Sr2MnSi2O7 melilite was studied in DFT (r2SCAN), where its net magnetic moment μ equals 0.0 Bohr magnetons per atom.
Within r2SCAN+rVV10, the magnesium chromium oxide MgCrO4 in #63 is found to have a net magnetic moment μ of 0.0 Bohr magnetons per atom.
Nb2GeH2 in #139 was studied in DFT (PBE), where its net magnetic moment μ equals 0.0 Bohr magnetons per atom.
Within DFT (r2SCAN), intermetallic SrPdBi in #62 is found to have a net magnetic moment μ of 0.0 Bohr magnetons per atom.
Within r2SCAN+rVV10, the barium silicide BaSi5 in #74 is found to have a net magnetic moment μ of 0.0 Bohr magnetons per atom.
the molybdenum chromium phosphide MoCrP2 in #44 was studied in DFT (r2SCAN), where its net magnetic moment μ equals 0.0 Bohr magnetons per atom.
Ti3O4F4 in #6 was studied in DFT (r2SCAN), where its net magnetic moment μ equals 0.0 Bohr magnetons per atom.
the lithium magnesium neptunium oxide Li8MgNp2O12 in #2 was studied in DFT (r2SCAN), where its net magnetic moment μ equals 0.0 Bohr magnetons per atom.
Within hybrid DFT (HSE06), Zn2Al3Sb3Se2 in #5 is found to have a net magnetic moment μ of 0.0 Bohr magnetons per atom.
the copper cadmium indium selenide CuCd2InSe4 in #121 was studied in r2SCAN+rVV10, where its net magnetic moment μ equals 0.0 Bohr magnetons per atom.
the cesium cobalt sulfide CsCo2S2 in #139 was studied in DFT (r2SCAN) (remark: the magnetic order is undecided), where its net magnetic moment μ equals 0.0 Bohr magnetons per atom.
Within r2SCAN+rVV10, the sodium protactinium oxide NaPa3O8 in #12 is found to have a net magnetic moment μ of 0.0 Bohr magnetons per atom.
Within DFT (r2SCAN), orthorhombic MgSnN2 is found to have a net magnetic moment μ of 0.0 Bohr magnetons per atom.
LaB5C in #99 was studied in DFT (r2SCAN), where its net magnetic moment μ equals 0.0 Bohr magnetons per atom.
intermetallic LiTi2WIn2 in #123 was studied in DFT (r2SCAN) (remark: the magnetic order is undecided), where its net magnetic moment μ equals 0.0 Bohr magnetons per atom.
Li3AsSe4 in #121 was studied in DFT (r2SCAN), where its net magnetic moment μ equals 0.0 Bohr magnetons per atom.
Within DFT (r2SCAN), the lead palladium selenide Pb2Pd5Se6 in #166 is found to have a net magnetic moment μ of 0.0 Bohr magnetons per atom.
the tungsten rhenium telluride WReTe2 in #6 was studied in DFT-LDA, where its net magnetic moment μ equals 0.0 Bohr magnetons per atom.
Within DFT (r2SCAN), intermetallic Ni2ZnAl in #225 is found to have a net magnetic moment μ of 0.0 Bohr magnetons per atom.
intermetallic YbAg in #221 was studied in DFT (PBE), where its net magnetic moment μ equals 0.0 Bohr magnetons per atom.
ZnMoTeO6 in #18 was studied in r2SCAN+D4, where its net magnetic moment μ equals 0.0 Bohr magnetons per atom.
Within r2SCAN+rVV10, KBrCl2 in #205 is found to have a net magnetic moment μ of 0.0 Bohr magnetons per atom.
orthorhombic InS was studied in optB86b-vdW, where its net magnetic moment μ equals 0.0 Bohr magnetons per atom.
the lithium niobium tungsten oxide Li5Nb5W3O24 in #1 was studied in DFT (r2SCAN), where its net magnetic moment μ equals 0.0 Bohr magnetons per atom.
Ta2CuH3 in P4/nmm was studied in DFT (r2SCAN), where its net magnetic moment μ equals 0.0 Bohr magnetons per atom.
the potassium copper zirconium sulfide KCuZrS3 in #63 was studied in r2SCAN+rVV10, where its net magnetic moment μ equals 0.0 Bohr magnetons per atom.
intermetallic Ni3Be2Zn in #123 was studied in DFT (r2SCAN), where its net magnetic moment μ equals 0.0 Bohr magnetons per atom.
Within DFT (r2SCAN), the nickel beryllium silicide Ni2BeSi2 in #164 is found to have a net magnetic moment μ of 0.0 Bohr magnetons per atom.
Within DFT (PBEsol), CaY2Po3 in #164 is found to have a net magnetic moment μ of 0.0 Bohr magnetons per atom.
intermetallic Ca3Hg2 in #127 was studied in DFT (r2SCAN), where its net magnetic moment μ equals 0.0 Bohr magnetons per atom.
Within r2SCAN+rVV10, Sc2CI2 in #166 is found to have a net magnetic moment μ of 0.0 Bohr magnetons per atom.
Within r2SCAN+rVV10, CsTl7(TeO3)4 in #7 is found to have a net magnetic moment μ of 0.0 Bohr magnetons per atom.